First-principles data

PBEsol run on Li2NiW2O8 (P-1), -1.5% biaxial strain in the (010) plane finished: longest distance from Ni to its first shell of neighbours = 2.103 Å, strain normal to the (010) plane = 1.181 %
GFN1-xTB (tight binding) run on NbWS4, 2D slab finished: density of states within about 0.2 eV of the Fermi level = 0.770 states/eV per atom
r2SCAN run on 2H-SiC (P63mc), -1% uniaxial strain along [0001] finished: electron effective mass = 0.35 electron masses; vs expt.: unstrained SiC (α, P63mc): electron mass = 0.62 m_e (weighted average over directions)
PBEsol run on Al5PAs2Sb2 (R3m, #160) finished: formation energy = -0.29 eV per atom